In2GaAs2Sb(100) surface (I-4m2), film thickness 10.7 Å / optB86b-vdW / ionization potential (IP) 4.66 eV